Compound & Case & Theory & Remark & Result \\
\hline
aqueous-phase scission of the yttrium–oxygen bond in Y(OH)2(H2O)-OY(OH)2(H2O) (a molecular model for Y2O3) by the HF2⁻ ion & 3 extra explicit H2O, [etchant] = 1 M, incoming ligand coordinates to the metal first & PBE0-D3(BJ)/SMD//B3LYP-D4 & this method missed its lab check; the change with temperature is unreliable; the metal has fewer neighbors than in many solids, so may react far more easily than its film; the metal may hold too few waters; ωB97M-V's barriers on metals are below measured ones; forms with a further bridge, which can be much lower, were left out & log10 of the Eyring rate per bond in s⁻¹ (80 °C, 1 mol/L of etchant) 8.3 \\
wet-etch step in which H3PO4 in water breaks the Sc-O bond of the Sc2O3 cluster model Sc(OH)F(H2O)-OSc(OH)2(H2O) & 3 extra explicit H2O, [etchant] = 1 M, incoming ligand coordinates to the metal first & LC-ωPBE-D3(BJ)/SMD//B3LYP-D4 & this method missed its lab check; the change with temperature is unreliable; the metal has fewer neighbors than in many solids, so may react far more easily than its film; the metal may hold too few waters; ωB97M-V's barriers on metals are below measured ones; forms with a further bridge, which can be much lower, were left out & log10 of the Eyring rate per bond in s⁻¹ (80 °C, 1 mol/L of etchant) 5.3; log10 of the Eyring rate per bond in s⁻¹ (160 °C, 1 mol/L of etchant) 6.5 \\